Calculated properties

amorphous Ga-Zn-O with Ga:Zn = 2:1, Ga atom (bonded to 4 O at 1.80 to 1.92 Å), no defects, quench #6 / r2SCAN (remark: such values missed their lab check; a learned potential made the glass) / quadrupole coupling C_Q of ⁷¹Ga: -23.3 MHz / field-gradient asymmetry η: 0.24
reaction Ni(Cp)* → Ni* + (Cp)* on Ni/Si-terminated NiSi(010) (axes b < a < c) / harmonic transition-state theory on r2SCAN+rVV10//rev-vdW-DF2 (remark: the same calculation in rev-vdW-DF2 missed its lab check on barriers) / log10 of the forward rate constant in s⁻¹ (200 °C): 4.5 / log10 of the forward rate constant in s⁻¹ (300 °C): 5.9 / log10 of the forward rate constant in s⁻¹ (400 °C): 6.9 / log10 of the backward rate constant in s⁻¹ (300 °C, per site at unit coverages): 3.7
OH-terminated amorphous SiO2 (4.1 OH/nm²), reaction O-H* + O-Cu(acac)* → (O)2Cu* + Hacac (later ligand exchange; following O-H* + Cu(acac)2 → O-Cu(acac)* + Hacac; the grafted Cu is bonded to one O and one OH of the surface), surface supercell of 1.45 nm² / r2SCAN+rVV10 (remark: this method missed its lab check on barriers; may be largely strain; one patch of a glass that a learned potential made) / activation barrier: 0.83 eV / reverse barrier (from the adsorbed products): 0.03 eV / overall barrier (largest rise from any state to a later one, desorption included): 1.95 eV
ligand-exchange pathway from SnH2(CH3)2 + AlH3 to SnH3(CH3) + AlH2(CH3) in the gas phase / transition-state theory with Eckart tunneling on ωB97M-V//ωB97X-D3(BJ) (remark: not checked against measurements) / log10 of the reaction probability per collision (100 °C, high-pressure limit): -9.9 / log10 of the reaction probability per collision (200 °C, high-pressure limit): -8.7 / log10 of the reaction probability per collision (300 °C, high-pressure limit): -8.0 / log10 of the reaction probability per collision (400 °C, high-pressure limit): -7.5
amorphous In-Ga-O with In:Ga = 1:5, Ga atom (neighbours O at 1.79, 1.85 and 2.00 Å; H at 1.52 Å; nearest metal Ga at 3.18 Å; 1.52 Å from the defect) at an O vacancy holding one H (charge -1; as H on metal; the missing O was bonded to 1 In and 2 Ga; nearest metals Ga at 1.8 Å, In at 2.1 Å, Ga at 2.1 Å, Ga at 3.4 Å and Ga at 3.6 Å) / HSE06 on r2SCAN geometries (remark: such values missed their lab check; a learned potential made the glass; metals trap two of the electrons, and in HSE06 such forms are almost never as stable as charge +1) / quadrupole coupling C_Q of ⁷¹Ga: 38.9 MHz / field-gradient asymmetry η: 0.86
GaAs (gallium arsenide), Ga_{As}, net spin moment: 3 μB for charge +1, 2 μB for charge 0 / DD-r2SCAN (remark: the spin is unsure; such values missed their lab check) / relaxation energy (charge +1, from the geometry of charge 0): 0.21 eV / Huang Rhys factor (charge +1, from the geometry of charge 0): 13 / effective phonon energy (charge +1, along the +1/0 configuration coordinate): 16 meV / relaxation energy (charge 0, from the geometry of charge +1): 0.26 eV / Huang Rhys factor (charge 0, from the geometry of charge +1): 13 / effective phonon energy (charge 0, along the +1/0 configuration coordinate): 20 meV
TiN (titanium nitride) in Fm-3m, open step along [11-2] on the Ti-ended (111) surface, step one layer high on the unreconstructed (153) vicinal surface (terrace width 4.5 Å), edge termination lowest in PBEsol energy at midway μ, least-coordinated atom Ti, 3-fold, N-rich by 1 atom per period relative to bulk and terrace stoichiometry, 4-fold-coordinated Ti (neighbours within 2.53 Å) / PBEsol / outward displacement from the bulk site (normal to the vicinal surface): -0.13 Å / mean change in its bond lengths from the bulk: -3.0 % / centre of its occupied d states (relative to the Fermi level): -3.08 eV
bare Mo(110) surface, band of the C-H stretch of CH3 bonded to Mo and Si (the higher in wavenumber of 2 such; 2 modes per cell) at the reacting site before the step Cl* + SiMe3* → SiMe3Cl (earlier: SiMe3Cl dissociates at its bond to Cl), simulation cell of 1.1 nm² / r2SCAN+rVV10 (remark: not checked against measurements) / infrared intensity (per cell, field normal to the surface): 5.9 km/mol
gaseous BCl2(hmds), name: (bis(trimethylsilyl)amino)dichloroborane / binary-encounter-Bethe (BEB) theory on G0W0 levels//ωB97X-D3(BJ) (remark: this method missed its lab check) / peak total electron-impact ionization cross section: 36.4 Å²
ordered Hf0.5Zr0.5O2 in Pc, Al_{Hf}-F_{O}, polar o-phase, (001) planes stacked Hf/Zr/Hf/Zr, q = -2, O site with 2 × d(Hf–O) of 2.04–2.13 Å and 1 × d(Zr–O) of 2.17 Å / r2SCAN / Bader charge of O (one atom 2.9 Å from the defect's centre, the higher in value of 2 sorts there): -1.31 e / Bader charge of Hf (one atom 3.1 Å from the defect's centre): 2.64 e / Bader charge of O (one atom 3.2 Å from the defect's centre): -1.33 e / Bader charge of O (one atom 3.3 Å from the defect's centre): -1.32 e / Bader charge of Zr (one atom 3.3 Å from the defect's centre): 2.18 e / Bader charge of O (one atom 3.5 Å from the defect's centre): -1.35 e
gaseous SiH2(NHtBu)2, name: bis(tert-butylamino)silane (BTBAS) / binary-encounter-Bethe (BEB) theory on G0W0 levels//ωB97X-D3(BJ) (remark: not checked against measurements) / electron-impact ionization rate coefficient (Maxwellian electrons, kT = 2 eV): 7.5e-16 m³/s / electron-impact ionization rate coefficient (Maxwellian electrons, kT = 3 eV): 6.2e-15 m³/s / electron-impact ionization rate coefficient (Maxwellian electrons, kT = 5 eV): 4.2e-14 m³/s / electron-impact ionization rate coefficient (Maxwellian electrons, kT = 10 eV): 2.2e-13 m³/s
monoclinic HfO2 in P21/c, Nb on Hf's site, charge 0, spin 1/2, about C1 symmetry, nucleus: Hf with 7 O at 2.05 to 2.24 Å, 3.4 Å from the atom with the most spin / DD-PBE0 on HSE06 geometries / net spin on the atom (in its Voronoi cell): 0.006 electrons